Relaxed structures from a DFT study of Hf in place of Zn at the 180° domain wall on (21-30) in wurtzite ZnO

They can include metastable forms and reference structures, such as a clean host or a free molecule. Learned potentials proposed many of the starting structures, and made any amorphous part.

The defect with the wall at one place (HfO108Zn107, charge +2), relaxed in r2SCAN+rVV10:
216
Lattice="10.3901 0 0 0 8.5351 0 -0.0003 3.0373 28.6637" pbc="T T T"
O 2.873 0.249 0.392
Zn 4.899 0.248 0.392
O 8.067 0.249 0.39
Zn 10.094 0.247 0.391
O 0.278 2.054 0.746
O 5.472 2.056 0.748
Zn 2.304 2.055 0.754
Zn 7.498 2.055 0.751
O 2.881 5.741 1.468
Zn 4.905 5.735 1.467
O 8.074 5.741 1.465
Zn 10.099 5.734 1.464
O 0.305 7.556 1.786
Zn 2.277 7.561 1.778
O 5.5 7.558 1.788
Zn 7.471 7.56 1.775
O 2.904 2.688 2.502
Zn 4.873 2.682 2.483
O 8.099 2.688 2.499
Zn 10.068 2.681 2.48
O 0.31 4.502 2.849
Zn 2.28 4.513 2.841
Zn 7.474 4.512 2.837
O 5.504 4.504 2.856
Zn 4.874 8.173 3.537
Zn 10.07 8.171 3.534
O 2.906 8.177 3.553
O 8.101 8.176 3.55
O 0.311 1.459 3.898
Zn 2.28 1.464 3.892
O 5.504 1.462 3.904
Zn 7.473 1.463 3.887
O 2.909 5.122 4.619
Zn 4.877 5.119 4.598
O 8.103 5.122 4.614
Zn 10.072 5.119 4.589
O 0.312 6.945 4.949
Zn 7.476 6.95 4.929
Zn 2.283 6.951 4.933
O 5.506 6.947 4.954
Zn 4.878 2.073 5.64
Zn 10.072 2.069 5.631
O 2.909 2.077 5.67
O 8.103 2.076 5.664
O 0.314 3.894 6.007
Zn 2.283 3.902 5.998
O 5.503 3.899 6.025
Zn 7.472 3.9 5.989
O 2.907 7.563 6.719
Zn 4.876 7.559 6.688
O 8.101 7.56 6.715
Zn 10.07 7.555 6.681
Zn 7.472 0.849 7.033
Zn 2.277 0.851 7.042
O 0.308 0.845 7.059
O 5.503 0.85 7.071
Zn 10.064 4.51 7.725
O 2.902 4.516 7.792
Zn 4.871 4.516 7.753
O 8.096 4.509 7.78
O 0.301 6.332 8.119
Zn 2.269 6.344 8.087
O 5.496 6.342 8.129
Zn 7.464 6.337 8.081
O 2.89 1.464 8.838
Zn 4.856 1.464 8.787
O 8.093 1.461 8.828
Zn 10.059 1.461 8.775
Zn 7.442 3.278 9.129
O 0.306 3.284 9.167
Zn 2.275 3.287 9.151
O 5.477 3.286 9.199
Zn 10.057 6.947 9.84
O 2.885 6.957 9.886
Zn 4.854 6.957 9.852
O 8.09 6.954 9.876
O 0.307 8.772 10.217
Zn 2.281 8.782 10.223
O 5.471 8.787 10.239
Zn 7.436 8.769 10.182
Zn 10.011 3.965 10.819
Zn 4.866 3.916 10.921
O 8.064 3.906 10.93
O 2.888 3.894 10.977
Zn 2.297 5.728 11.236
Zn 7.455 5.731 11.217
O 0.261 5.733 11.295
O 5.439 5.734 11.283
Zn 10.017 9.36 11.885
O 2.876 9.416 12.01
Zn 4.917 9.412 11.962
O 8.022 9.385 11.971
O 0.21 2.684 12.298
Zn 2.291 2.664 12.306
Zn 7.504 2.678 12.309
O 5.516 2.709 12.393
O 2.338 6.344 13.128
O 7.517 6.328 13.116
Zn 5.474 6.363 13.116
Zn 0.329 6.478 13.082
Zn 2.934 8.147 13.499
O 4.953 8.179 13.497
Zn 8.054 8.151 13.48
O 10.103 8.239 13.51
O 8.249 3.249 14.092
Hf 0.025 3.301 14.179
O 2.128 3.307 14.241
Zn 5.228 3.286 14.161
O 4.89 5.116 14.531
Zn 8.079 5.192 14.534
Zn 2.897 5.16 14.551
O 10.18 5.235 14.558
O 2.335 8.769 15.248
O 7.505 8.767 15.242
Zn 0.38 8.688 15.283
Zn 5.525 8.776 15.258
O 4.895 2.091 15.588
Zn 8.098 2.007 15.667
O 10.185 2.027 15.682
Zn 2.904 2.054 15.651
O 2.337 5.732 16.317
Zn 5.527 5.734 16.331
O 7.507 5.703 16.285
Zn 0.389 5.784 16.431
Zn 8.114 7.542 16.69
Zn 2.967 7.564 16.703
O 4.929 7.563 16.655
O 10.087 7.568 16.692
O 7.503 2.678 17.346
O 2.335 2.684 17.382
Zn 5.525 2.687 17.405
Zn 0.388 2.684 17.521
O 4.921 4.514 17.709
Zn 8.126 4.506 17.748
O 10.1 4.5 17.703
Zn 2.959 4.516 17.763
O 2.303 8.17 18.419
O 7.501 8.162 18.414
Zn 0.336 8.175 18.486
Zn 5.533 8.162 18.459
Zn 2.947 9.983 18.829
O 4.911 9.992 18.765
Zn 8.11 9.986 18.814
O 10.079 9.989 18.807
Zn 0.325 5.119 19.525
O 2.292 5.12 19.475
Zn 5.528 5.122 19.513
O 7.498 5.116 19.467
O 4.89 6.944 19.824
O 10.085 6.939 19.834
Zn 2.921 6.946 19.864
Zn 8.116 6.945 19.863
O 2.29 10.605 20.539
O 7.483 10.606 20.534
Zn 0.322 10.6 20.602
Zn 5.515 10.605 20.57
Zn 2.917 3.899 20.914
O 4.886 3.896 20.874
Zn 8.11 3.897 20.913
O 10.08 3.893 20.882
Zn 0.316 7.551 21.627
O 2.284 7.558 21.589
Zn 5.508 7.555 21.617
O 7.478 7.556 21.586
O 4.881 9.381 21.939
Zn 2.912 9.382 21.977
Zn 8.102 9.382 21.972
O 10.072 9.373 21.955
O 2.282 4.509 22.643
O 7.476 4.509 22.64
Zn 0.313 4.505 22.671
Zn 5.506 4.506 22.664
Zn 2.91 6.335 23.019
O 4.879 6.331 22.992
Zn 8.102 6.335 23.018
O 10.072 6.328 22.997
Zn 0.31 9.989 23.736
O 2.281 9.994 23.709
Zn 5.504 9.991 23.725
O 7.475 9.994 23.706
O 4.879 3.284 24.043
O 10.073 3.282 24.046
Zn 2.911 3.287 24.065
Zn 8.105 3.287 24.063
Zn 0.314 6.941 24.771
O 2.283 6.944 24.757
Zn 5.509 6.942 24.768
O 7.478 6.944 24.756
Zn 2.914 8.768 25.124
O 4.882 8.766 25.107
Zn 8.107 8.768 25.122
O 10.075 8.763 25.113
Zn 0.314 3.892 25.822
O 2.284 3.902 25.808
Zn 5.508 3.893 25.82
O 7.479 3.902 25.806
Zn 2.915 5.724 26.176
O 4.884 5.718 26.159
Zn 8.109 5.724 26.175
O 10.079 5.716 26.16
Zn 0.318 9.38 26.885
O 2.289 9.383 26.874
Zn 5.511 9.381 26.882
O 7.483 9.383 26.872
Zn 2.885 11.207 27.195
O 4.909 11.2 27.194
Zn 8.079 11.206 27.193
O 10.104 11.199 27.194
Zn 0.291 6.35 27.906
O 2.318 6.351 27.913
Zn 5.484 6.351 27.905
O 7.511 6.35 27.911
Zn 2.89 8.158 28.269
O 4.917 8.158 28.27
Zn 8.084 8.158 28.266
O 10.11 8.155 28.269

The defect with the wall at one place (HfO108Zn107, charge +2), relaxed in r2SCAN+rVV10:
216
Lattice="10.3901 0 0 0 8.5351 0 -0.0003 3.0373 28.6637" pbc="T T T"
O 2.875 0.249 0.394
Zn 4.902 0.248 0.393
O 8.069 0.249 0.391
Zn 10.096 0.247 0.391
O 0.28 2.054 0.747
O 5.474 2.056 0.749
Zn 2.306 2.056 0.755
Zn 7.501 2.056 0.752
O 2.883 5.743 1.467
Zn 4.907 5.736 1.466
O 8.076 5.743 1.463
Zn 10.101 5.736 1.462
O 0.308 7.557 1.787
Zn 2.28 7.562 1.78
O 5.502 7.559 1.791
Zn 7.474 7.561 1.777
O 2.907 2.69 2.503
Zn 4.876 2.684 2.484
O 8.102 2.69 2.5
Zn 10.071 2.683 2.481
O 0.313 4.505 2.848
Zn 2.283 4.515 2.84
Zn 7.477 4.514 2.835
O 5.507 4.506 2.855
Zn 4.878 8.175 3.54
Zn 10.073 8.173 3.535
O 2.909 8.178 3.555
O 8.104 8.177 3.552
O 0.314 1.461 3.899
Zn 2.283 1.466 3.893
O 5.507 1.464 3.906
Zn 7.476 1.465 3.888
O 2.912 5.126 4.617
Zn 4.88 5.123 4.597
O 8.107 5.126 4.612
Zn 10.075 5.123 4.586
Zn 2.287 6.954 4.938
Zn 7.48 6.953 4.933
O 0.316 6.948 4.952
O 5.509 6.95 4.959
Zn 4.882 2.075 5.643
Zn 10.076 2.072 5.633
O 2.912 2.079 5.671
O 8.106 2.079 5.665
O 0.317 3.897 6.003
Zn 2.286 3.905 5.995
O 5.507 3.901 6.023
Zn 7.476 3.904 5.986
O 2.91 7.566 6.725
Zn 4.88 7.562 6.693
O 8.105 7.564 6.719
Zn 10.074 7.56 6.683
Zn 2.28 0.856 7.044
Zn 7.475 0.853 7.036
O 0.311 0.85 7.064
O 5.506 0.854 7.076
Zn 4.874 4.519 7.748
Zn 10.068 4.516 7.718
O 2.906 4.52 7.785
O 8.1 4.517 7.775
O 0.306 6.336 8.121
Zn 2.276 6.346 8.096
O 5.499 6.344 8.136
Zn 7.468 6.343 8.089
O 2.895 1.469 8.842
Zn 4.863 1.466 8.796
O 8.095 1.469 8.832
Zn 10.063 1.467 8.782
Zn 2.281 3.296 9.148
Zn 7.444 3.289 9.125
O 0.311 3.293 9.16
O 5.48 3.293 9.196
Zn 10.055 6.958 9.832
O 2.886 6.95 9.899
Zn 4.855 6.959 9.855
O 8.089 6.956 9.885
O 0.304 8.78 10.223
Zn 2.275 8.778 10.207
O 5.473 8.789 10.249
Zn 7.437 8.775 10.181
Zn 10.009 3.969 10.808
Zn 4.868 3.918 10.917
O 8.063 3.918 10.922
O 2.89 3.906 10.97
Zn 7.432 5.743 11.249
O 0.276 5.741 11.309
Zn 2.252 5.738 11.274
O 5.47 5.739 11.308
Zn 10.013 9.343 11.921
O 2.887 9.409 12.02
Zn 4.868 9.394 11.985
O 8.061 9.381 11.985
O 0.209 2.697 12.283
Zn 2.288 2.671 12.287
Zn 7.504 2.679 12.288
O 5.517 2.698 12.377
Zn 4.857 6.381 13.02
O 8.055 6.356 13.03
Zn 10.057 6.48 12.982
O 2.834 6.335 13.058
Zn 2.31 8.164 13.392
O 5.43 8.183 13.414
Zn 7.446 8.172 13.366
O 0.266 8.256 13.415
Zn 5.246 3.28 14.146
O 8.236 3.266 14.079
Hf 0.021 3.31 14.166
O 2.13 3.292 14.228
O 4.93 5.098 14.543
Zn 7.989 5.181 14.536
Zn 2.862 5.129 14.579
O 10.233 5.229 14.556
O 7.521 8.765 15.241
Zn 0.352 8.698 15.324
O 2.355 8.763 15.264
Zn 5.48 8.772 15.284
Zn 2.905 2.044 15.642
Zn 8.09 2.003 15.648
O 4.896 2.088 15.579
O 10.175 2.034 15.672
O 2.33 5.723 16.326
Zn 5.51 5.725 16.332
O 7.495 5.702 16.283
Zn 0.377 5.778 16.42
Zn 8.1 7.547 16.677
Zn 2.957 7.557 16.701
O 4.921 7.554 16.663
O 10.075 7.561 16.699
O 7.501 2.677 17.334
O 2.33 2.679 17.375
Zn 5.524 2.685 17.4
Zn 0.383 2.686 17.515
O 4.916 4.507 17.716
Zn 8.123 4.501 17.746
O 10.095 4.5 17.705
Zn 2.955 4.506 17.772
O 2.298 8.162 18.422
O 7.498 8.157 18.412
Zn 0.333 8.171 18.492
Zn 5.531 8.158 18.465
Zn 2.942 9.978 18.822
O 4.907 9.99 18.76
Zn 8.106 9.984 18.804
O 10.076 9.987 18.801
Zn 0.321 5.116 19.525
O 2.287 5.115 19.479
Zn 5.526 5.118 19.517
O 7.495 5.114 19.465
O 4.887 6.939 19.827
O 10.081 6.936 19.837
Zn 2.918 6.941 19.867
Zn 8.113 6.942 19.861
O 2.288 10.601 20.534
O 7.481 10.602 20.526
Zn 0.319 10.597 20.597
Zn 5.512 10.601 20.566
Zn 2.915 3.893 20.917
O 4.883 3.892 20.877
Zn 8.107 3.893 20.911
O 10.077 3.889 20.883
Zn 0.314 7.549 21.629
O 2.282 7.555 21.591
Zn 5.506 7.552 21.619
O 7.476 7.554 21.586
O 4.879 9.379 21.937
Zn 2.91 9.38 21.974
Zn 8.1 9.38 21.967
O 10.07 9.371 21.953
O 2.28 4.506 22.644
O 7.475 4.506 22.639
Zn 0.311 4.503 22.671
Zn 5.505 4.503 22.665
Zn 2.908 6.332 23.02
O 4.878 6.328 22.993
Zn 8.101 6.333 23.017
O 10.071 6.325 22.999
Zn 0.309 9.987 23.733
O 2.28 9.992 23.707
Zn 5.503 9.989 23.723
O 7.474 9.992 23.703
O 4.878 3.282 24.045
O 10.072 3.28 24.047
Zn 2.91 3.284 24.066
Zn 8.104 3.285 24.062
Zn 0.313 6.94 24.772
O 2.283 6.943 24.758
Zn 5.508 6.941 24.768
O 7.477 6.943 24.755
Zn 2.913 8.767 25.123
O 4.881 8.764 25.107
Zn 8.107 8.767 25.119
O 10.075 8.761 25.112
Zn 0.314 3.891 25.822
O 2.284 3.901 25.809
Zn 5.509 3.892 25.82
O 7.479 3.901 25.805
Zn 2.915 5.723 26.177
O 4.884 5.716 26.16
Zn 8.11 5.723 26.175
O 10.079 5.715 26.161
Zn 0.318 9.38 26.883
O 2.29 9.383 26.873
Zn 5.512 9.38 26.881
O 7.484 9.383 26.87
Zn 2.886 11.206 27.196
O 4.91 11.2 27.196
Zn 8.08 11.206 27.193
O 10.105 11.198 27.195
Zn 0.293 6.349 27.906
O 2.319 6.351 27.914
Zn 5.486 6.351 27.906
O 7.512 6.35 27.911
Zn 2.892 8.159 28.268
O 4.918 8.158 28.269
Zn 8.086 8.158 28.264
O 10.112 8.155 28.267

The defect with the wall at one place (HfO108Zn107, charge +2), relaxed in r2SCAN+rVV10:
216
Lattice="10.3901 0 0 0 8.5351 0 -0.0003 3.0373 28.6637" pbc="T T T"
O 2.877 0.249 0.395
Zn 4.903 0.248 0.395
O 8.07 0.249 0.393
Zn 10.097 0.248 0.394
O 0.281 2.055 0.748
O 5.475 2.057 0.75
Zn 2.307 2.056 0.756
Zn 7.502 2.056 0.753
O 2.884 5.743 1.468
Zn 4.908 5.736 1.467
O 8.077 5.743 1.465
Zn 10.102 5.736 1.464
O 0.308 7.558 1.79
Zn 2.28 7.561 1.781
O 5.503 7.559 1.792
Zn 7.474 7.561 1.779
O 2.907 2.691 2.503
Zn 4.877 2.685 2.484
O 8.102 2.691 2.501
Zn 10.071 2.684 2.481
O 0.313 4.505 2.85
Zn 2.283 4.515 2.84
Zn 7.477 4.515 2.837
O 5.507 4.506 2.857
Zn 4.877 8.175 3.541
Zn 10.072 8.173 3.538
O 2.909 8.177 3.557
O 8.104 8.178 3.554
O 0.313 1.462 3.9
Zn 2.282 1.466 3.892
O 5.507 1.464 3.906
Zn 7.476 1.466 3.89
O 2.912 5.127 4.617
Zn 4.88 5.124 4.598
O 8.106 5.127 4.615
Zn 10.074 5.124 4.588
Zn 2.285 6.954 4.939
Zn 7.479 6.955 4.936
O 0.314 6.949 4.956
O 5.508 6.951 4.96
Zn 4.881 2.075 5.642
Zn 10.074 2.072 5.633
O 2.911 2.079 5.669
O 8.105 2.08 5.667
O 0.315 3.898 6.005
Zn 2.285 3.904 5.994
O 5.506 3.902 6.024
Zn 7.475 3.905 5.99
O 2.908 7.565 6.727
Zn 4.879 7.562 6.694
O 8.103 7.565 6.723
Zn 10.073 7.56 6.688
Zn 2.278 0.855 7.04
Zn 7.473 0.855 7.038
O 0.309 0.851 7.064
O 5.504 0.854 7.075
Zn 4.873 4.519 7.749
Zn 10.064 4.517 7.72
O 2.904 4.518 7.785
O 8.097 4.519 7.78
O 0.304 6.335 8.126
Zn 2.274 6.343 8.095
O 5.497 6.344 8.136
Zn 7.466 6.346 8.093
O 2.893 1.468 8.838
Zn 4.861 1.466 8.796
O 8.092 1.473 8.834
Zn 10.059 1.468 8.781
Zn 2.275 3.294 9.146
Zn 7.442 3.292 9.132
O 0.305 3.295 9.163
O 5.478 3.293 9.197
Zn 10.057 6.951 9.842
O 2.883 6.943 9.902
Zn 4.854 6.956 9.858
O 8.09 6.959 9.89
O 0.298 8.778 10.218
Zn 2.267 8.771 10.193
O 5.476 8.787 10.243
Zn 7.439 8.779 10.184
Zn 10.003 3.971 10.812
Zn 4.862 3.92 10.917
O 8.055 3.919 10.935
O 2.883 3.9 10.968
O 0.275 5.741 11.326
Zn 2.248 5.73 11.269
O 5.465 5.739 11.307
Zn 7.427 5.75 11.252
Zn 10.01 9.333 11.92
O 2.887 9.385 12.003
Zn 4.867 9.38 11.98
O 8.056 9.393 11.994
Zn 2.289 2.648 12.276
O 0.209 2.686 12.275
Zn 7.474 2.685 12.299
O 5.486 2.692 12.383
O 8.057 6.351 13.045
Zn 10.017 6.457 13.016
O 2.882 6.308 13.07
Zn 4.872 6.35 13.052
O 0.275 8.238 13.403
Zn 2.317 8.155 13.381
O 5.426 8.177 13.413
Zn 7.442 8.172 13.366
Zn 5.138 3.279 14.149
O 8.257 3.326 14.077
Hf 10.363 3.318 14.142
O 2.151 3.237 14.204
O 5.452 5.111 14.476
O 0.164 5.24 14.511
Zn 2.404 5.181 14.518
Zn 7.522 5.152 14.457
O 7.519 8.794 15.233
Zn 0.353 8.704 15.304
O 2.357 8.739 15.255
Zn 5.476 8.782 15.275
Zn 2.877 2.027 15.646
Zn 8.094 2.028 15.646
O 4.867 2.089 15.587
O 10.18 2.043 15.661
O 2.342 5.72 16.343
O 7.548 5.724 16.302
Zn 5.532 5.745 16.375
Zn 0.346 5.793 16.46
Zn 2.963 7.554 16.704
O 4.926 7.564 16.662
Zn 8.107 7.563 16.662
O 10.085 7.584 16.696
O 7.501 2.685 17.333
O 2.328 2.67 17.381
Zn 5.525 2.683 17.396
Zn 0.383 2.68 17.512
O 4.919 4.507 17.714
Zn 8.127 4.513 17.742
O 10.103 4.493 17.717
Zn 2.958 4.493 17.771
O 2.305 8.161 18.424
O 7.505 8.166 18.408
Zn 0.34 8.178 18.497
Zn 5.541 8.165 18.468
Zn 2.948 9.975 18.828
O 4.912 9.994 18.762
Zn 8.107 9.992 18.804
O 10.077 9.99 18.805
Zn 0.33 5.115 19.536
O 2.296 5.111 19.48
Zn 5.533 5.117 19.521
O 7.5 5.114 19.47
O 4.894 6.94 19.824
O 10.087 6.936 19.834
Zn 2.925 6.937 19.867
Zn 8.117 6.946 19.853
O 2.292 10.599 20.539
O 7.486 10.605 20.529
Zn 0.324 10.598 20.601
Zn 5.517 10.602 20.569
Zn 2.919 3.892 20.92
O 4.888 3.892 20.879
Zn 8.112 3.895 20.914
O 10.082 3.889 20.89
Zn 0.318 7.548 21.628
O 2.287 7.553 21.591
Zn 5.513 7.551 21.618
O 7.482 7.554 21.582
O 4.884 9.378 21.937
Zn 2.914 9.377 21.977
Zn 8.104 9.38 21.967
O 10.074 9.37 21.955
O 2.285 4.506 22.647
O 7.479 4.507 22.642
Zn 0.316 4.503 22.677
Zn 5.51 4.503 22.668
Zn 2.913 6.332 23.021
O 4.882 6.329 22.993
Zn 8.105 6.334 23.016
O 10.075 6.326 23
Zn 0.313 9.986 23.735
O 2.284 9.991 23.709
Zn 5.508 9.988 23.724
O 7.478 9.992 23.703
O 4.882 3.281 24.046
Zn 2.914 3.283 24.068
Zn 8.107 3.284 24.064
O 10.076 3.279 24.051
Zn 0.317 6.94 24.773
O 2.286 6.943 24.759
Zn 5.512 6.941 24.769
O 7.481 6.943 24.755
Zn 2.917 8.766 25.125
O 4.885 8.764 25.108
Zn 8.11 8.767 25.121
O 10.078 8.761 25.114
Zn 0.317 3.891 25.825
O 2.287 3.9 25.81
Zn 5.512 3.892 25.822
O 7.482 3.9 25.807
Zn 2.918 5.722 26.178
O 4.888 5.716 26.16
Zn 8.112 5.723 26.175
O 10.082 5.715 26.162
Zn 0.321 9.38 26.885
O 2.292 9.383 26.875
Zn 5.515 9.38 26.882
O 7.486 9.383 26.871
Zn 2.888 11.206 27.198
O 4.913 11.2 27.197
Zn 8.083 11.206 27.195
O 10.107 11.198 27.198
Zn 0.294 6.35 27.907
O 2.321 6.351 27.914
Zn 5.488 6.351 27.906
O 7.515 6.35 27.911
Zn 2.894 8.158 28.269
O 4.92 8.158 28.27
Zn 8.087 8.158 28.266
O 10.113 8.155 28.27

The defect with the wall at one place (HfO108Zn107, charge +2), relaxed in r2SCAN+rVV10:
216
Lattice="10.3901 0 0 0 8.5351 0 -0.0003 3.0373 28.6637" pbc="T T T"
O 2.877 0.248 0.392
O 8.071 0.248 0.393
Zn 10.098 0.25 0.393
Zn 4.903 0.25 0.395
O 0.279 2.057 0.749
Zn 2.307 2.054 0.753
O 5.475 2.058 0.752
Zn 7.502 2.054 0.756
O 2.881 5.741 1.466
Zn 4.906 5.736 1.469
O 8.075 5.741 1.469
Zn 10.1 5.736 1.467
O 0.305 7.559 1.79
Zn 2.277 7.56 1.776
O 5.5 7.56 1.792
Zn 7.472 7.56 1.779
O 2.903 2.688 2.502
Zn 4.872 2.684 2.486
O 8.097 2.688 2.506
Zn 10.066 2.682 2.482
Zn 2.277 4.513 2.836
Zn 7.472 4.513 2.842
O 0.307 4.503 2.853
O 5.502 4.505 2.858
Zn 4.871 8.174 3.54
Zn 10.065 8.171 3.537
O 2.903 8.176 3.552
O 8.097 8.176 3.557
O 0.305 1.46 3.902
Zn 2.274 1.463 3.888
O 5.5 1.463 3.908
Zn 7.468 1.464 3.894
O 2.904 5.124 4.613
Zn 4.872 5.121 4.599
O 8.097 5.123 4.622
Zn 10.065 5.119 4.591
Zn 2.276 6.951 4.932
Zn 7.471 6.952 4.938
O 0.305 6.945 4.955
O 5.5 6.949 4.959
Zn 4.871 2.073 5.644
Zn 10.064 2.068 5.635
O 2.902 2.075 5.665
O 8.095 2.076 5.674
O 0.304 3.893 6.012
Zn 2.274 3.901 5.986
O 5.498 3.898 6.024
Zn 7.466 3.902 5.999
O 2.898 7.562 6.717
Zn 4.868 7.561 6.692
O 8.094 7.562 6.727
Zn 10.063 7.555 6.686
Zn 2.27 0.851 7.037
Zn 7.461 0.852 7.046
O 0.299 0.845 7.067
O 5.493 0.852 7.078
Zn 10.055 4.511 7.728
O 2.894 4.514 7.774
Zn 4.863 4.514 7.75
O 8.088 4.513 7.794
O 0.294 6.331 8.126
Zn 2.266 6.339 8.085
O 5.488 6.341 8.131
Zn 7.455 6.342 8.096
O 2.886 1.466 8.83
Zn 4.855 1.466 8.801
O 8.078 1.465 8.845
Zn 10.043 1.458 8.781
Zn 2.26 3.289 9.131
Zn 7.44 3.288 9.149
O 0.287 3.283 9.176
O 5.476 3.293 9.199
Zn 10.046 6.95 9.839
O 2.875 6.947 9.883
Zn 4.846 6.956 9.852
O 8.081 6.951 9.896
O 0.284 8.778 10.228
Zn 2.258 8.771 10.189
O 5.47 8.783 10.248
Zn 7.434 8.771 10.203
Zn 10.011 3.953 10.832
O 2.855 3.913 10.935
Zn 4.832 3.923 10.91
O 8.061 3.895 10.973
O 0.262 5.734 11.317
Zn 2.239 5.742 11.258
O 5.463 5.739 11.298
Zn 7.424 5.736 11.255
Zn 10.009 9.341 11.926
O 2.857 9.376 11.993
Zn 4.834 9.377 11.977
O 8.058 9.398 12.012
Zn 2.326 2.665 12.285
Zn 7.345 2.653 12.273
O 0.26 2.695 12.359
O 5.407 2.696 12.382
O 2.857 6.354 13.041
Zn 4.839 6.361 13.029
Zn 10.024 6.428 13.013
O 8.066 6.326 13.053
O 0.272 8.221 13.415
Zn 2.256 8.181 13.41
O 5.468 8.177 13.412
Zn 7.432 8.162 13.405
O 2.725 3.288 14.13
Zn 4.772 3.299 14.134
O 8.111 3.289 14.123
Hf 10.092 3.318 14.14
Zn 7.371 5.161 14.422
O 5.375 5.12 14.463
O 0.249 5.164 14.472
Zn 2.434 5.188 14.488
O 8.072 8.788 15.146
Zn 10.09 8.745 15.188
O 2.844 8.76 15.172
Zn 4.891 8.782 15.162
O 5.393 2.093 15.527
Zn 2.434 2.03 15.61
Zn 7.393 1.998 15.554
O 0.258 2.087 15.551
O 2.36 5.723 16.326
O 7.531 5.708 16.277
Zn 5.5 5.744 16.358
Zn 0.379 5.793 16.433
Zn 2.942 7.54 16.734
Zn 8.085 7.518 16.693
O 4.953 7.562 16.674
O 10.125 7.566 16.697
O 2.358 2.678 17.404
Zn 5.506 2.695 17.444
O 7.53 2.677 17.355
Zn 0.379 2.699 17.534
O 4.924 4.517 17.726
Zn 8.126 4.501 17.716
O 10.11 4.504 17.692
Zn 2.968 4.507 17.767
O 2.314 8.168 18.434
O 7.518 8.166 18.411
Zn 0.347 8.176 18.48
Zn 5.551 8.168 18.458
Zn 2.961 9.977 18.842
O 4.92 9.99 18.787
Zn 8.124 9.996 18.794
O 10.098 9.989 18.8
Zn 0.334 5.124 19.523
O 2.301 5.12 19.476
Zn 5.555 5.128 19.524
O 7.521 5.117 19.456
O 4.909 6.947 19.829
O 10.101 6.943 19.834
Zn 2.942 6.939 19.875
Zn 8.131 6.946 19.858
O 2.303 10.607 20.548
O 7.506 10.603 20.53
Zn 0.336 10.6 20.602
Zn 5.54 10.607 20.584
Zn 2.934 3.9 20.915
O 4.903 3.898 20.878
Zn 8.125 3.898 20.904
O 10.096 3.893 20.879
Zn 0.332 7.551 21.626
O 2.301 7.559 21.595
Zn 5.527 7.558 21.62
O 7.496 7.556 21.585
O 4.898 9.382 21.947
Zn 2.929 9.383 21.981
Zn 8.119 9.382 21.969
O 10.089 9.373 21.956
O 2.298 4.511 22.644
O 7.494 4.509 22.636
Zn 0.329 4.505 22.669
Zn 5.524 4.508 22.668
Zn 2.926 6.336 23.023
O 4.896 6.333 22.995
Zn 8.119 6.335 23.017
O 10.089 6.328 22.998
Zn 0.325 9.99 23.737
O 2.296 9.996 23.713
Zn 5.521 9.992 23.731
O 7.492 9.995 23.706
O 4.895 3.286 24.047
O 10.089 3.284 24.046
Zn 2.926 3.289 24.065
Zn 8.12 3.288 24.06
Zn 0.327 6.943 24.772
O 2.297 6.946 24.76
Zn 5.524 6.944 24.771
O 7.493 6.945 24.756
Zn 2.928 8.769 25.126
O 4.896 8.767 25.112
Zn 8.121 8.769 25.122
O 10.089 8.764 25.115
Zn 0.326 3.894 25.822
O 2.296 3.904 25.808
Zn 5.522 3.895 25.823
O 7.492 3.903 25.805
Zn 2.927 5.725 26.178
O 4.896 5.72 26.162
Zn 8.121 5.725 26.177
O 10.09 5.718 26.162
Zn 0.327 9.383 26.887
O 2.299 9.385 26.875
Zn 5.522 9.384 26.886
O 7.494 9.384 26.873
Zn 2.894 11.208 27.194
O 4.919 11.203 27.197
Zn 8.088 11.207 27.193
O 10.113 11.202 27.196
O 7.52 6.349 27.914
Zn 0.297 6.353 27.907
O 2.324 6.351 27.914
Zn 5.493 6.353 27.908
Zn 2.898 8.158 28.268
O 4.924 8.16 28.273
Zn 8.09 8.158 28.268
O 10.117 8.159 28.272
